{"compound": "C36H16F10O2", "space_group": "No. 2", "method": "r2SCAN+rVV10", "energy separation between the two highest valence bands [eV]": 0.51}
{"compound": "Li3RbTe2", "space_group": "No. 12", "method": "r2SCAN+rVV10", "energy separation between the two highest valence bands [eV]": 0.10}
{"compound": "HgP2", "space_group": "No. 14", "method": "r2SCAN", "energy separation between the two highest valence bands [eV]": 0.23}
{"compound": "N2H8CrO4", "space_group": "No. 12", "method": "r2SCAN+rVV10", "energy separation between the two highest valence bands [eV]": 0.07}
{"compound": "Zn2YLaAs2O2", "space_group": "No. 99", "method": "r2SCAN", "energy separation between the two highest valence bands [eV]": 0.00}
{"compound": "Li2Cu4S3", "space_group": "C2/m", "method": "r2SCAN", "energy separation between the two highest valence bands [eV]": 0.29}
{"compound": "Sn2PaNa3Se6", "space_group": "No. 12", "method": "r2SCAN+rVV10", "energy separation between the two highest valence bands [eV]": 0.44}
{"compound": "Er3HoTl4S8", "space_group": "No. 166", "method": "r2SCAN+rVV10", "energy separation between the two highest valence bands [eV]": 0.85}
{"compound": "Ba6N3HCl2", "space_group": "No. 164", "method": "r2SCAN+rVV10", "energy separation between the two highest valence bands [eV]": 0.00}
{"compound": "PNH2F2", "space_group": "P21/c", "method": "r2SCAN+rVV10", "energy separation between the two highest valence bands [eV]": 0.00}
{"compound": "CoS2 (cobalt disulfide)", "space_group": "No. 62", "method": "r2SCAN", "energy separation between the two highest valence bands [eV]": 0.00}
{"compound": "SnKAsS5", "space_group": "No. 55", "method": "r2SCAN+rVV10", "energy separation between the two highest valence bands [eV]": 0.00}